Calculated properties

Q: What does r²SCAN+rVV10 give for a BaTiO3–BaZrO3 perovskite superlattice with (110) orientation (alternating 2 and 2 cation planes, zero stress) (remark: not checked against measurements)?
A: The energy relative to 0.5 perovskite BaTiO3 + 0.5 perovskite BaZrO3 is 21.2 meV per formula unit.